* Ga4B2N3P3 (P3m1, #156), at a pressure of 6 GPa: rev-vdW-DF2 lattice constant a 3.018 Å, cell length c 18.98 Å, ρ 4.829 g/cm^3, average nearest-neighbor distance ⟨d_NN⟩ 1.953 Å, shortest Ga–neighbor distance in the first coordination shell 1.891 Å, longest Ga–X distance (X = first-shell neighbor) 2.820 Å
* lithium tantalum oxide LiTaO3 (P4/mbm, #127): DFT-PBEsol lowest optical phonon frequency at Γ (imaginary shown as negative) -194.6 cm-1, average high-frequency dielectric constant 5.463, static refractive index n(0) averaged over directions 2.337, birefringence n_∥ − n_⊥ relative to the optic axis 0.002 [experiment: LiTaO3 (R3c): electronic permittivity = 4.497 (single crystal, in the basal plane, 300 K, polarized infrared reflectivity), refractive index = 2.176 (single crystal, n0), size of the birefringence = 0.002 (stoichiometric, negative sign)]
* alpha-BeO, +3.38% [0001]/[11-20] shear strain: TPSS theoretical E_g 7.4 eV [experiment: unstrained BeO (wurtzite, P63mc): band gap = 10.63 eV (77 K, direct)]
* mercury barium cobalt oxide HgBa2CoO4 (P4/mmm, #123), under uniaxial strain of -0.75% in the [100] direction: DFT-PBEsol N(E) within ~0.2 eV of E_F 0.361 states/eV per atom, spin polarization near E_F -51.08 %, maximum site-projected spin moment 1.579 μ_B, elastic strain energy 0.339 meV atom⁻¹, uniaxial normal stress (compression negative) -0.850 GPa